Formula	Space group	Functional	Real part ε1 of the complex permittivity for 633 nm light	Dielectric loss factor ε″ at 633 nm wavelength
rhombohedral Y₈CSe₄S₃	R3̄m, rhombohedral	r2SCAN meta-GGA	-3.2	5.0
La2NiIrZn4	Amm2	r2SCAN meta-GGA	3.3	19
monoclinic intermetallic Ru₄RhPt	C2/m, monoclinic	r2SCAN meta-GGA	-32	48
rhombohedral intermetallic Ca₃Pt₂	R3̄, rhombohedral	r2SCAN meta-GGA	-3.1	12